We ran r2SCAN+rVV10 on CuN3 (I41/amd) (at 4 GPa) and found that its change in volume is -8.577 %.
We ran r2SCAN on Ti4S2Se5Te (P3m1, No. 156) and found that its density of states within about 0.4 eV of the Fermi level is 0.338 states/eV per atom.
We ran PET-MAD-S 1.6 (machine-learned potential) on K2LiSb (Cmcm) and found that its lowest optical phonon at the zone centre (negative if imaginary) is 53.55 cm⁻¹.
When Cs2Rb2KCuBi2 (R-3m, No. 166) is calculated with PBEsol, the electron effective mass is 0.13 electron masses.
We ran r2SCAN on PbSn2MgS4 (P2/m, No. 10) and found that its mean distance from the Mg site to its 6 nearest neighbours is 2.741 Å.
When MgAg2GeS4 (I-42m, No. 121) is calculated with r2SCAN, the volume is 22.3 Å³ per atom.
When CeCuPO (R-3m, No. 166) is calculated with MACE-MPA-0 (machine-learned potential), the lowest optical phonon at the zone centre (negative if imaginary) is 79.54 cm⁻¹.
We ran r2SCAN on fcc Ta and found that its density is 16.14 g/cm³, its mean distance to the nearest neighbour is 2.975 Å, its lattice constant a is 4.207 Å and its shortest distance from Ta to another atom is 2.975 Å. Experiment gives Ta (bcc, Im-3m) a density of 16.65 g/cm³.
We ran PBEsol on Eu2H3Cl (P-3m1) (+1.6% biaxial strain in the (0001) plane) and found that its volume is 15.0 Å³ per atom.
We ran HSE06 on AgPS (Pnma) (at 2 GPa) and found that its lattice constant a is 11.91 Å, its lattice constant b is 3.485 Å, its lattice constant c is 5.855 Å, its density is 4.670 g/cm³, its mean distance to the nearest neighbour is 2.172 Å and its shortest distance from P to its first shell of neighbours is 2.051 Å.
We ran LDA on MnRu2In3 (P4/mmm) and found that its calculated band gap is 0.00 eV.
When Hf2SnSSe5 (P3m1) (-2% biaxial strain in the (0001) plane) is calculated with r2SCAN+rVV10, the electron effective mass is 0.40 electron masses.
We ran r2SCAN on Bi4P3Se (Pm, No. 6) and found that its volume is 26.7 Å³ per atom.
We ran PBE+U on RbB2VO6 (Pmn21) and found that its volume is 14.4 Å³ per atom.
When Fe8Ag (I4/mmm, No. 139) is calculated with PBEsol, the formation energy is 0.18 eV per atom.
We ran PBEsol on Ag2HgSnSe4 (Pmn21, No. 31) (uniaxial ε_[001] = +2%, ε⊥ = 0) and found that its energy relative to the unstrained cell is 2.834 meV/atom and its uniaxial stress, positive in tension is 1.683 GPa.
When Hg3SSe2 (P3m1) is calculated with HSE12, the calculated band gap is 0.19 eV.
We ran PBEsol on Zr4CoNiGe2Si2 (Cm) and found that its formation energy is -0.94 eV per atom.
When C13H11Br2N2Sb (Cm, No. 8) (under 8 GPa pressure) is calculated with r2SCAN, the static dielectric constant is 6.1.
When Hf3Br2Cl4 (P3m1, No. 156) is calculated with BEEF-vdW, the calculated smallest direct gap is 1.457 eV.
We ran r2SCAN on Cd3Hg2S5 (Imm2) (+0.75% biaxial strain in the (001) plane) and found that its hole mass (harmonic mean over directions) is 0.240 m_e, its energy relative to the unstrained cell is 0.318 meV/atom and its mean in-plane stress, positive in tension is 0.317 GPa.
We ran PBEsol+DMFT on SmMnGa (P4/nmm, No. 129) and found that its largest lasting moment of a d shell in the paramagnet is 3.024 μB and its largest instantaneous moment of a d shell is 3.319 μB.
We ran PBEsol+DMFT on PdNi2InSb (P3m1) (+2% biaxial strain in the (0001) plane) and found that its largest lasting moment of a d shell in the paramagnet is 0.101 μB, its largest instantaneous moment of a d shell is 0.990 μB and its mass enhancement of the quasiparticles is 1.318.
When Ta4Pd (I4/m, No. 87) (under 2.5 GPa pressure) is calculated with HSE06, the volume is 17.3 Å³ per atom.
When IrPtNi2Al4 (R-3m, No. 166) is calculated with r2SCAN, the elastic constant C33 is 340.6 GPa, the elastic constant C44 is 53.61 GPa, the Poisson's ratio (Hill average) is 0.360, the longitudinal speed of sound in a polycrystal is 5.338 km/s, the transverse speed of sound in a polycrystal is 2.494 km/s and the elastic Debye temperature is 355.7 K.
We ran r2SCAN on TaRh2 (Cmmm, No. 65) (+1.5% (100) biaxial strain) and found that its density of states within about 0.2 eV of the Fermi level is 0.484 states/eV per atom and its mean in-plane stress, positive in tension is 5.145 GPa.
We ran r2SCAN on La2AlSi2 (Immm) and found that its elastic Debye temperature is 355.3 K.
We ran AM05 on Ru3CuGa4 (R-3m, No. 166) (under 8 GPa pressure) and found that its density of states within about 0.2 eV of the Fermi level is 0.261 states/eV per atom.
When cinnabar (HgS) (P3221, No. 154) (-0.75% (11-20) biaxial strain) is calculated with rev-vdW-DF2 (remark: doubtful: two programs disagree under rev-vdW-DF2), the calculated band gap is 1.28 eV. Experimentally, unstrained HgS (α (cinnabar), P3121) has a band gap of 2.03 eV (298 K, direct).
When SnPd2Cu (P4/mmm) is calculated with PBEsol, the bulk modulus is 167 GPa.
We ran r2SCAN on SnAu2GeP4 (I-42m) and found that its density is 6.721 g/cm³, its mean distance to the nearest neighbour is 2.393 Å, its lattice constant a is 5.447 Å, its lattice constant c is 11.81 Å and its mean distance from the Au site to its 4 nearest neighbours is 2.413 Å.
We ran PBEsol on CuCo5 (Cmmm, No. 65) (+1.5% (100) biaxial strain) and found that its volume is 10.7 Å³ per atom.